Computed values

r2SCAN meta-GGA run on Cu2MgSiTe2S2 (C2) finished: total magnetic moment per atom = 0.0 μB per atom